Formula & Space group & Functional & D(EF) [per eV per atom] \\
\hline
IrAuIn4 & P4/mmm & DFT (r2SCAN) & 0.46 \\
Y6BiAs3Se2 & C2/m & r²SCAN+rVV10 & 0.29 \\
monoclinic Ga₃ZnIr₂Ca₂ & Cm & DFT (r2SCAN) & 0.48 \\
tetragonal AlGaRh₂Ni₂Ti₂ & P-4m2 & DFT (r2SCAN) & 0.28 \\
hexagonal Ru₃Mo & P-6m2 & DFT (r2SCAN) & 0.97 \\
cubic WNbTa₂ & Fm-3m & DFT (r2SCAN) & 1.02 \\
tetragonal CuPdEuP₂ & I-4m2 & DFT (r2SCAN) & 0.37 \\
tetragonal Mg₂SrSi & P4/nmm & DFT (r2SCAN) & 0.14 \\